Simulation summary

LDA run on β-PbO, free-standing 2D crystal, 1 layer finished: mh* (harmonic average over directions) = 1.268 m_e